formula  case  method  remark  result
threefold-coordinated Ga atom with one dangling bond and three N neighbours, near the interface between SiO2 and the polar faces of GaN  0.7 Å into the GaN from interface 1, the Ga face, (0001), of GaN against SiO2, total charge +1, reaction: Ga-H + H on an anion → bare Ga + H2  HSE06 hybrid DFT  one path at one site in one model; an end point may not be fully relaxed; not checked against measurements  energy of the reaction's starting state measured from an isolated uncharged dangling bond, H2 in vacuum and a hole at the GaN valence-band top -3.54 eV; energy of the transition structure minus the summed energies of a lone neutral dangling bond, a gas-phase H2 molecule and a hole at the GaN VB maximum -3.00 eV
near-interface N dangling bond with two Si back bonds for Si3N4 on polar-oriented GaN  1.8 Å into the amorphous Si3N4 from interface 2, the N face, (000-1), of GaN against Si3N4, total charge +1, reaction: among the atoms of N-H + H on an anion, a step that breaks N-H, N-Si and N-H and forms N-H, N-Si and N-H  r2SCAN meta-GGA  one path at one site in one model; not checked against measurements  energy of the reaction's starting state measured from an isolated uncharged dangling bond, H2 in vacuum and a hole at the GaN valence-band top -3.98 eV; FS energy vs. bare neutral DB, H2(g) and a hole at the GaN VB edge -4.96 eV